With DFT (r2SCAN), we obtain for rhombohedral AlZn2RhSc4 (R-3m) an orbital-resolved DOS at EF for Sc 3d (eV⁻¹ per Sc atom) of 0.74, an orbital-resolved DOS at EF for Rh 4d (eV⁻¹ per Rh atom) of 0.20, an orbital-resolved DOS at EF for Zn 3d (eV⁻¹ per Zn atom) of 0.018 and an orbital-resolved DOS at EF for Al 3p (eV⁻¹ per Al atom) of 0.29.